Computed values

compound, space group, system, functional, E_surf [J/m²]
Ge₄SnTe₅, "Cm, no. 8", "(010)-oriented surface, 4.2-Å-thick slab", PBEsol, 0.3